Calculated properties

When neutral Ti_Ge in ZrTi2GeO8 in Cmm2 (48 atoms/cell) is calculated with r2SCAN meta-GGA, the avg. 1NN radial relaxation around the defect (+ outward, − inward) is 0.052 Å and the maximum host-atom displacement is 0.130 Å.

When neutral V_P (9-fold site) in YRu6P4 in P-6m2 (33-atom supercell, elemental reference states) is calculated with MS0 (remark: doubtful: it includes the strain energy of another functional's geometry), the formation enthalpy is 5.48 eV.

When a (0001)-cut slab of Cu3Si (approx. thickness 8 Å, Ag instead of the outermost Cu) is calculated with DFT (PBEsol), the electron work function is 4.72 eV.

We ran DFT (PBEsol) on Hf2ZrO in Pnna and found that its electronic density of states near the Fermi level (within about 0.4 eV) is 0.517 states/eV per atom, its modulus of rigidity (Hill average) is 87.32 GPa, its Young's modulus (Voigt–Reuss–Hill average) is 220.4 GPa, its isotropic Poisson ratio (VRH) is 0.262, its longitudinal sound velocity v_l (polycrystalline) is 4.894 km/s and its v_t (polycrystal) is 2.780 km/s.